Calculations on Li_Al in α-Al2O3 (space group #167) (ground-state configuration in each charge state) with DD-r2SCAN (remark: not checked against measurements) yield an Ω_rel for q = -1 with E_F at the valence-band maximum of 4.0 Å3 and a ΔV_rel (q = -1, E_F = E_C) of -4.0 Å3.
With DD-r2SCAN, we obtain for C on N's site next to a vacancy of N in BN (space group F-43m) (in its lowest form at each charge) (remark: not checked against measurements) an Ω_rel for q = +2 with E_F at the valence-band maximum of 6.0 Å3, a ΔV_rel (q = +2, E_F = E_C) of 7.2 Å3, a lowest (most negative or least positive) strain derivative of the formation energy among defect orientations, (001) biaxial tension, charge state +2, Fermi level at the valence band maximum of -271 meV/%, a maximum dE_f/dε over defect orientations for biaxial tensile strain in the (001) plane, q = +2, E_F at the VBM of -186 meV/%, a lowest slope of formation energy vs. tensile strain among defect orientations, uniaxial stress along [110], charge +2, Fermi level at the valence band maximum of -146 meV/% and a formation energy change per unit tensile strain under [110] uniaxial stress, highest value over orientations, q = +2, E_F at the valence band maximum of -67 meV/%.
With DFT-r2SCAN, we obtain for Pd on Ga's site in β-Ga2O3 (space group C2/m) (in its lowest form at each charge) (remark: not checked against measurements) an Ω_rel for q = -1 with E_F at the valence-band maximum of 9.1 Å3 and a ΔV_rel (q = -1, E_F = E_C) of 1.9 Å3.
With DFT-r2SCAN, we obtain for P_Co in CoSi (space group #198) a ΔV_rel, 216-site supercell of 7.4 Å3, a shortest defect–Si distance of 2.24 Å, a displacement of the P defect atom from its site center of 0.45 Å and a QTAIM charge of the P defect atom of -1.00 e.